Computed values

| Formula | Case | Method | Shortest nonbonded distance from adsorbate S to surface Si [Å] |
|---|---|---|---|
| EtSH adsorbed on α-cristobalite SiO2(101) with 4.9 F per nm² | coverage 0.61 per nm², intact | r2SCAN+rVV10 | 3.80 |